{"compound": "SiH(OSiH3)2–OSiH3 + H2O reaction in aqueous solution (Si–O cleavage, cluster model of hydrogen silsesquioxane)", "system": "+3 explicit H2O, pure H2O, associative", "method": "PBE0-D3(BJ)/SMD//B3LYP-D4", "remark": "this method missed its lab check", "Gibbs free energy of association of the separated reactants into the reactant complex at 25 °C [kJ mol⁻¹]": 27.7, "ΔG of TS1 for Si-O bond formation at 25 °C with respect to the separate reactants [kJ mol⁻¹]": 62.1, "free-energy difference at 25 °C (first intermediate, an adduct, minus separated reactants) [kJ mol⁻¹]": 60.0, "Gibbs free energy of the second intermediate (adduct) relative to the separated reactants at 25 °C [kJ mol⁻¹]": 80.3, "free energy of the product complex with respect to the isolated reactants at 25 °C [kJ mol⁻¹]": 27.8}
{"compound": "As-doped oxide etching by HF(aq) (cluster SiF3-OAs(OH)2, Si-O bond broken)", "system": "3 added explicit waters, c(etchant) = 1 mol/L, along the associative path", "method": "PBE0-D3(BJ)/SMD//B3LYP-D4", "remark": "this method missed its lab check; a structure keeps a stray imaginary mode", "ΔG of adduct intermediate IM4 with respect to the separate reactants at 25 °C [kJ mol⁻¹]": 15.2}
{"compound": "an isolated pair of neutral S and Cs atoms", "system": "lowest electronic state found, the interaction energy over the bare nuclei's repulsion", "method": "scalar-relativistic r2SCAN", "remark": "not checked against measurements", "screening function at an interatomic distance of 0.25 Å": 0.180, "screening function at an interatomic distance of 0.3 Å": 0.144, "screening function at an interatomic distance of 0.35 Å": 0.113, "screening function at an interatomic distance of 0.4 Å": 0.0906, "screening function at an interatomic distance of 0.45 Å": 0.0742, "screening function at an interatomic distance of 0.5 Å": 0.0619}
{"compound": "amorphous In-Ga oxide (In:Ga = 1:1)", "system": "O atom (bonded to 2 In and 1 Ga; 2.89 Å from the defect) at an O vacancy holding one H (charge +1; as H on metal; the missing O was bonded to 3 In; nearest metals In at 2.0 Å, In at 2.2 Å, In at 2.5 Å, Ga at 3.4 Å and In at 3.4 Å)", "method": "HSE06 on r2SCAN geometries", "remark": "such values missed their lab check; a learned potential made the glass", "C_Q (e²qQ/h) of ¹⁷O [MHz]": 4.68}